Simulation summary

Calculations on the orthorhombic LiB3O5 (100)/rhombohedral GaF3 (01-12) interface with r2SCAN+rVV10 yield a work of separation of 1.08 J/m², a shortest distance across of 1.85 Å and an interface dipole of -2.74 eV.
Calculations on Fm-3m ScSb(100) on Pnma SrCaGe(001) with r2SCAN+rVV10 (remark: this method failed a lab check: work of separation) yield a work of separation of 0.89 J/m².